Simulation summary

When BaLa3Ru (Amm2) is calculated with r2SCAN meta-GGA, the mean Bader charge (Ba) is 0.65 e, the mean Bader charge (La) is 0.45 e and the mean Bader charge (Ru) is -1.99 e.

We ran HSE06 hybrid DFT on LiCa2NSe (P4/mmm) and found that its computed band gap is 1.85 eV.

When MnIn2SbO8 (Cmmm) is calculated with r2SCAN meta-GGA, the mean spins with what they induce (Mn) is 2 μB.

When SrCrP2O7 (P2_1/c) is calculated with HSE06 hybrid DFT, the computed band gap is 4.55 eV.

We ran r2SCAN meta-GGA on CaPbGeO5 (C2/c) and found that its nearest neighbours (Ge–O) is 1.76 Å, its nearest neighbours (Pb–O) is 2.06 Å and its nearest neighbours (Ca–O) is 2.26 Å.

We ran r2SCAN+rVV10 on WMoTeSe3 (P3m1) and found that its gap slope with pressure is 56.9 meV/GPa, its computed gap slope with log volume is -2.17 eV, its computed least direct gap slope with log volume is -2.17 eV and its hydrostatic bulk modulus is 38.2 GPa.

We ran r2SCAN meta-GGA on Cr2NiPt5 (Pbam) and found that its plasma frequency is 3.68 eV, its rms Fermi velocity is 3.10 ×10⁵ m/s, its resistivity times mean free path is 13.1 ×10⁻¹⁶ Ω m², its lowest plasma frequency is 3.40 eV, its highest plasma frequency is 3.82 eV and its resistivity times mean free path along best axis is 11.9 ×10⁻¹⁶ Ω m².

When YHfPd6 (P4/mmm) is calculated with r2SCAN meta-GGA, the formation energy is -0.90 eV per atom.

We ran r2SCAN meta-GGA on Bi6TeO12 (R-3) and found that its electrons per atom (filled shells, Te 5p) is 1.3, its band centre from the valence band top (filled shells, Te 5p) is -5.34 eV, its electrons per atom (filled shells, O 2p) is 5.0 and its band centre from the valence band top (filled shells, O 2p) is -2.40 eV.

We ran r2SCAN meta-GGA on Mg3PdPt2 (Cmmm) and found that its resistivity times mean free path along worst axis is 16.5 ×10⁻¹⁶ Ω m².

When Sr2Fe3O3Se2 (Pbam) is calculated with r2SCAN meta-GGA, the electrons per atom (filled shells, Fe 3d) is 6.3, the band centre from the valence band top (filled shells, Fe 3d) is -3.15 eV, the electrons per atom (filled shells, O 2p) is 5.3, the band centre from the valence band top (filled shells, O 2p) is -4.56 eV, the electrons per atom (filled shells, Se 4p) is 5.2 and the band centre from the valence band top (filled shells, Se 4p) is -3.46 eV.

We ran r2SCAN meta-GGA on K2TlNbO4 (Fmm2) and found that its nearest neighbours (Nb–O) is 1.84 Å, its nearest neighbours (Tl–O) is 2.60 Å and its nearest neighbours (K–O) is 2.63 Å.

We ran r2SCAN meta-GGA on Na2MgGeSe4 (I-42m) and found that its field gradient Vzz (Na) is -0.46 ×10²¹ V/m², its field gradient's asymmetry (Na) is 0.99, its quadrupole coupling size (Na) is 1.15 MHz, its highest NQR line (Na) is 0.660 MHz, its field gradient Vzz (Mg) is -0.98 ×10²¹ V/m² and its field gradient's asymmetry (Mg) is 0.00.

We ran HSE06 hybrid DFT on RbNaSiS3 (P-1) and found that its computed band gap is 4.16 eV.

When HfVB4 (P6/mmm) is calculated with r2SCAN meta-GGA, the plasma frequency is 5.82 eV, the rms Fermi velocity is 6.18 ×10⁵ m/s, the resistivity times mean free path is 9.19 ×10⁻¹⁶ Ω m², the lowest plasma frequency is 5.01 eV, the highest plasma frequency is 6.19 eV and the resistivity times mean free path along best axis is 8.25 ×10⁻¹⁶ Ω m².

When CaPa2F11 (Ibam) is calculated with r2SCAN meta-GGA, the electrons per atom (filled shells, Pa 6d) is 1.2, the band centre from the Fermi level (filled shells, Pa 6d) is -7.14 eV, the electrons per atom (filled shells, Pa 5f) is 1.5, the band centre from the Fermi level (filled shells, Pa 5f) is -4.30 eV, the electrons per atom (filled shells, F 2p) is 5.4 and the band centre from the Fermi level (filled shells, F 2p) is -6.14 eV.

We ran r2SCAN meta-GGA on Sr2MnRh4Sb3 (P-4m2) and found that its quadrupole coupling size (Mn) is 20.6 MHz and its highest NQR line (Mn) is 6.18 MHz.

When Ca2Au3Sn5 (Cmc21) is calculated with r2SCAN meta-GGA, the plasma frequency is 2.96 eV, the rms Fermi velocity is 4.84 ×10⁵ m/s, the resistivity times mean free path is 29.0 ×10⁻¹⁶ Ω m², the lowest plasma frequency is 2.21 eV, the highest plasma frequency is 3.36 eV and the resistivity times mean free path along best axis is 23.2 ×10⁻¹⁶ Ω m².

When GaSnSe3 (Cmc2_1) is calculated with r2SCAN+rVV10, the electrons per atom (filled shells, Se 4p) is 4.4 and the band centre from the Fermi level (filled shells, Se 4p) is -3.19 eV.

We ran r2SCAN+U on CaNiO3 (P6_3/mmc) and found that its electrons per atom (filled shells, Ni 3d) is 8.0, its band centre from the valence band top (filled shells, Ni 3d) is -3.88 eV, its electrons per atom (filled shells, O 2p) is 5.0 and its band centre from the valence band top (filled shells, O 2p) is -2.65 eV.

We ran HSE06 hybrid DFT on ZrMoO4 (I4_1/amd) and found that its computed band gap is 3.02 eV.

We ran r2SCAN meta-GGA on Ba2Ca(PO4)2 (C2/m) and found that its mean Bader basin volume (Ba) is 24.9 Å³, its mean Bader basin volume (Ca) is 14.0 Å³, its mean Bader basin volume (P) is 2.8 Å³ and its mean Bader basin volume (O) is 17.4 Å³.

When Ba4CuRe2O12 (C2/m) is calculated with HSE06 hybrid DFT, the computed band gap is 3.20 eV.

When Mg2Pt3CuSi4 (P-4m2) is calculated with r2SCAN meta-GGA, the plasma frequency is 5.55 eV, the rms Fermi velocity is 6.66 ×10⁵ m/s, the resistivity times mean free path is 11.2 ×10⁻¹⁶ Ω m², the lowest plasma frequency is 5.32 eV, the highest plasma frequency is 5.66 eV and the resistivity times mean free path along best axis is 10.4 ×10⁻¹⁶ Ω m².